First-principles data

We ran r2SCAN meta-GGA on monoclinic Cd3O2Cl2 [P2_1/c] and found that its formation energy is -1.3 eV per atom.